r2SCAN ΔSCF on r2SCAN+rVV10 geometries gives a surface Hf atom (bonded to 6 O, and to O of the adsorbate; 1.9 Å below the adsorbate-free surface's top heavy atom; one of 4 alike) beside intact adsorbed Cr(CO)6 on hydroxylated (1̄11) surface of monoclinic HfO₂ with 2.3 terminal and 2.3 bridging OH groups per nm² (coverage 0.76 per nm²) (remark: its lab check passed, but had no case like this; a bond of the surface opens; less sure, as electrons probably drifted into a level that the hole pulls down; less sure for a transition metal in a compound) a Hf 4f7/2 binding energy shift relative to the substrate peak of 0.08 eV and a relaxation contribution to the Hf 4f7/2 chemical shift with respect to the substrate peak of 0.03 eV.